Computed values

[ωB97M-V/SMD//B3LYP-D4] the aqueous cleavage of the Sn-O bond of Sn(OH)2F-OSn(OH)3 (a cluster model of SnO2) by acid hydrolysis with H3O⁺, 3 further explicit waters, etchant at 1 mol/L, hydrolysis (remark: this method missed its lab check; the metal has fewer neighbors than in many solids, so may react far more easily than its film; the metal may hold too few waters; ωB97M-V's barriers on metals are below measured ones; forms with a further bridge, which can be much lower, were left out): Δ‡G at 25 °C (greatest increase from the reactants or any preceding local minimum) = 50.5 kJ/mol, log10 of the per-bond transition state theory rate in s⁻¹ at 25 °C in 1 M etchant = 3.9
[r2SCAN on HSE06 geometries] wurtzite ZnO, substitutional Te impurity at the O site, charge +1, spin 1/2, about C1 symmetry, nucleus: Zn with 3 O at 1.93 to 1.94 Å and 1 Te at 2.53 Å, 2.53 Å from the atom with the most spin: eQV_zz/h (⁶⁷Zn) = 33.1 MHz, Voronoi spin population of the atom = 0.036 electrons
[r2SCAN-D4//ωB97X-D3(BJ)] gas-phase dissociative ionization e⁻ + TiCl3(dmae) → TiCl2(dmae) + Cl⁺ + 2 e⁻, dmae: 2-dimethylaminoethoxo (remark: not checked against measurements): minimum energy thermochemically required for the reaction at 0 K = 16.94 eV
[DFT-HSE06] 4H-SiC, complex of the F interstitial and a substitutional B impurity at the Si site, 4H polytype, charge -1, spin 1/2, on the quasi-cubic site of Si, about C1 symmetry, nucleus: Si with 4 C at 1.83 to 1.91 Å, 1.83 Å from the atom with the most spin (remark: this charge is never the stable one; the isotropic part lacks core polarization): isotropic part of the ²⁹Si hyperfine tensor = -24.9 MHz, axial spin-dipolar term b of the ²⁹Si A-tensor (A∥ = a_iso + 2b) = -0.92 MHz
[DFT-HSE06] interstitial O atom in the vicinity of the a-SiO2/a-InGaZnO4 interface, 4.7 Å into the amorphous InGaZnO4 from interface 1, bonded to 1 In + 1 O + 1 Zn at charge +2, bonded to 1 Ga + 1 In + 1 Zn at charge -2, Fermi level at the VBM of amorphous InGaZnO4, against O2 molecules (remark: one site in one model; not converged with the cell's size; its depth differs with its charge; not checked against measurements): ΔEf, charge state +1 = -0.21 eV
[HSE06 on r2SCAN geometries] a-In–Ga–Zn–O with cation ratio In:Ga:Zn = 3:1:2, O atom (bonded to 1 In, 1 Ga and 1 Zn; 3.02 Å from the defect) at an O vacancy holding one H (charge -1; as H on metal; the missing O was bonded to 3 In and 1 Ga; nearest metals In at 2.0 Å, Ga at 2.1 Å, In at 2.2 Å, In at 2.2 Å and Zn at 3.3 Å) (remark: such values missed their lab check; a learned potential made the glass; it may ionize in a larger cell; metals trap two of the electrons, and in HSE06 such forms are almost never as stable as charge +1): NQCC C_Q for ¹⁷O = 5.19 MHz
[PBEsol ΔSCF on r2SCAN+rVV10 geometries] pristine molybdenum (110) substrate, O atom (bonded to C, and to 2 Mo of the surface) of intact adsorbed HCHO, coverage 0.89 × 10¹⁴ cm⁻²: O 1s core-level binding energy relative to EF (calibrated against one experimental peak) = 531.43 eV
[rev-vdW-DF2] the transition state for diffusion of Cl into the Si-terminated TaSi2(10-12) surface, 1.0 Cl atoms/nm², between its most stable site up to 2.15 Å deep and that 2.15 to 4.3 Å deep (remark: rough, as the saddle is mainly a motion of other atoms; the saddle leads to a state with a displaced host atom): lower of the two Cl vibrational frequencies perpendicular to the path (host atoms fixed) = 250 cm^-1, ν⊥(Cl) (higher of two modes perpendicular to the path, fixed host) = 448 cm^-1
[DFT-r2SCAN] GaN [P63mc], ordered alloy formed by replacing 1 out of every 6 Ga atoms with Sc, WZ structure, P31m Ga5ScN6 cell, charge state q = 0, (10-10)[-12-10] shear loading, other σij = 0: length of the most stretched Ga–N bond at 31.5% shear strain = 2.074 Å
[transition-state theory with Eckart tunneling on ωB97M-V//ωB97X-D3(BJ)] gas-phase addition reaction of MoOCl3 with SiH2Cl2 giving Mo(SiH2ClO)Cl4 (remark: not checked against measurements; may be far slower at low pressure): log10(k∞/k_coll) at 100 °C = -14.9, log10(k∞/k_coll) at 200 °C = -13.1, log10(k∞/k_coll) at 300 °C = -11.9, log10(k∞/k_coll) at 400 °C = -11.1
[r2SCAN with a full core hole] amorphous InGaZnO4 of low density (5.53 g/cm³), O atom (neighbours Ga at 1.82 Å (which has 4 O), Ga at 1.83 Å (4 O), In at 2.10 Å (5 O)), defect-free, quenched sample 8, 1 eV broadening, energy scale calibrated to ZnO's measured peak (remark: not checked against measurements; a learned potential made the glass): maximum cross-section σ_max of the 1st of 2 O K-edge absorption peaks = 0.78 Mb, maximum cross-section σ_max of O K-edge absorption peak 2 of 2 = 1.23 Mb
[DD-RSH-CAM] InAlP2 [P-4m2], Li on In's site (remark: a charge may not be stable; a further charge may be stable): maximum stable charge state, q_max = 0.00 e